Simulation summary

- GaSb (space group R-3m), neutral Ga-on-Sb antisite, 28-atom cell, Ga-rich: optPBE-vdW defect formation enthalpy ΔH$_f$ 0.55 eV
- TiMo$_3$S$_2$Te$_6$ (space group P3m1), neutral Mo-on-Te antisite (Mo$_{Te}$) (site 4 of 6), relative to the pure elements, supercell of 36 atoms: rVV10 defect formation enthalpy ΔH$_f$ 3.77 eV